DFT results

Calculations on the (10-10) surface of Pb2CdTe3 (P-3m1) (11.6 Å film) with HSE yield a surface formation energy of 0.28 J m-2.